tetragonal NiRb2Br4Cl2(101) slab [I4/mmm], 11.6 Å thin film / PBEsol+DMFT / calculated band gap 0.46 eV
tetragonal GaIr2W(110) slab [P4/mmm], 8.0 Å thin film / HSEsol+SOC (remark: doubtful: it includes the strain energy of another functional's geometry) / surface energy 3.06 J/m²
Co2Pt3Ni [P4/mmm] / vdW-DF-cx / density of states within about 0.4 eV of the Fermi level 1.280 states/eV per atom / spin polarisation near the Fermi level -41.30 % / largest spin moment on one atom 1.871 μB
tetragonal Pt7MnSi2(100) slab [I4/mmm], 5.9 Å thin film / DFT-HSE06 (remark: not the ground state) / work function 5.12 eV
orthorhombic SrKBr3 [Cmcm], substitutional chlorine on the bromine site (ClBr) (next to 2 K and 2 Sr), 1/18 substitution / DFT-HSE06 / calculated widest gap near the Fermi level 5.516 eV / calculated gap between filled and empty levels 5.516 eV
orthorhombic VMgO3 [Cmcm], substitutional germanium on the magnesium site (Ge_Mg), 1/8 substitution / DFT-r2SCAN / lattice constant a 5.269 Å / lattice constant b 10.12 Å / lattice constant c 5.213 Å / mean distance from the doped site to its 5 nearest neighbours 2.200 Å / change in volume per atom -0.017 %
LiCNS [Pnma], neutral S vacancy, 32-atom cell / DFT-r2SCAN / mean outward shift of the defect site's first shell of neighbours -0.066 Å / largest shift of a host atom 0.175 Å
ZrVGe [I4/mmm], (001) surface, 21.6 Å film / vdW-DF-C09 (remark: doubtful: it includes the strain energy of another functional's geometry) / surface energy 2.13 J/m²